DFT results

Q: What does r2SCAN+rVV10//rev-vdW-DF2 give for the reaction Zr(C2H4)Cp2Cl* → ZrCp2Cl* + C2H4* on Al-terminated D023-ZrAl3(110) (remark: the same calculation in rev-vdW-DF2 missed its lab check; a lower path, on which other bonds change too, may exist; the barrier may be far too high, as the path may not begin at the reactant's lowest pose)?
A: The energy barrier for the surface reaction from the adsorbed initial state is 0.71 eV.

Q: What does RPBE//rev-vdW-DF2 give for the reaction Mo((CH3)3CN)2(N(CH3)2)2* → Mo((CH3)3CN)(N(CH3)2)2* + (CH3)3CN* on Mo(321) precovered with 7.8 O per nm² (1.67 nm² cell) (remark: the layer rearranges into a higher form than its reference, and a lower one may exist; it may split as it lands; the reactant is unbound in this method, so this means little)?
A: The energy barrier for the surface reaction from the adsorbed initial state is 0.19 eV.